CuAl2-type Mo2B by DFT (r2SCAN) → total magnetic moment per atom 0.00 Bohr magnetons per atom
W2FeGe6 in Immm by DFT (r2SCAN) → total magnetic moment per atom 0.00 Bohr magnetons per atom
wurtzite HgS by r2SCAN+rVV10 → total magnetic moment per atom 0.00 Bohr magnetons per atom
Na2PtSe2 in No. 36 by DFT (r2SCAN) → total magnetic moment per atom 0.00 Bohr magnetons per atom
Rb3Mg3H2Br7 in No. 63 by r2SCAN+rVV10 → total magnetic moment per atom 0.00 Bohr magnetons per atom
SbAsTe3 in No. 159 by r2SCAN+rVV10 → total magnetic moment per atom 0.00 Bohr magnetons per atom
VCo2Ru in No. 63 by DFT (r2SCAN) → total magnetic moment per atom 0.00 Bohr magnetons per atom
MoSe4 in No. 124 by r2SCAN+rVV10 (remark: the magnetic order is undecided) → total magnetic moment per atom 0.00 Bohr magnetons per atom
V5Te4 in C2/m by r2SCAN+rVV10 → total magnetic moment per atom 0.00 Bohr magnetons per atom
ZrCo4Cd in F-43m by DFT (r2SCAN) → total magnetic moment per atom 0.97 Bohr magnetons per atom
ordered Ta0.25Nb0.75N in No. 187 by DFT (r2SCAN) → total magnetic moment per atom 0.00 Bohr magnetons per atom
Mg5Cr7O16 in No. 20 by r2SCAN+U (remark: the magnetic order is undecided) → total magnetic moment per atom 0.29 Bohr magnetons per atom